Simulation summary

Task: estimate the r2SCAN result for NiAs-type NbS.
Answer: ρλ product along the least favorable axis 8.52 ×10⁻¹⁶ Ω m²

Q: What does r2SCAN give for ScPd15Cu4 (P4/mmm)?
A: The ρλ product along the least favorable axis is 13.4 ×10⁻¹⁶ Ω m².

Q: What does r2SCAN give for SrRhZn4 (Pmma)?
A: The ρλ product along the least favorable axis is 34.8 ×10⁻¹⁶ Ω m².

Task: estimate the r2SCAN result for Ca4Zn (P-421c).
Answer: ρλ product along the least favorable axis 24.3 ×10⁻¹⁶ Ω m²

Task: estimate the r2SCAN result for Ta8Fe (I4/mmm).
Answer: ρλ product along the least favorable axis 16.8 ×10⁻¹⁶ Ω m²

Q: What does r2SCAN give for Ti2CrPt2CuAl2 (P-4m2)?
A: The ρλ product along the least favorable axis is 52.4 ×10⁻¹⁶ Ω m².

Task: estimate the r2SCAN result for MgCu2Zn4 (I4/mmm).
Answer: ρλ product along the least favorable axis 14.3 ×10⁻¹⁶ Ω m²

Q: What does r2SCAN give for BaCaMg17 (R3m)?
A: The ρλ product along the least favorable axis is 21.5 ×10⁻¹⁶ Ω m².

Q: What does r2SCAN give for Y4SiTeS2 (P2/m)?
A: The ρλ product along the least favorable axis is 37.6 ×10⁻¹⁶ Ω m².

Task: estimate the r2SCAN result for Mg2HfZr (P21/m).
Answer: ρλ product along the least favorable axis 27.9 ×10⁻¹⁶ Ω m²

Task: estimate the r2SCAN result for ScPtCu2 (I4/mmm).
Answer: ρλ product along the least favorable axis 14.7 ×10⁻¹⁶ Ω m²

Task: estimate the r2SCAN result for Sr8Pt2Au (C2/m).
Answer: ρλ product along the least favorable axis 41.1 ×10⁻¹⁶ Ω m²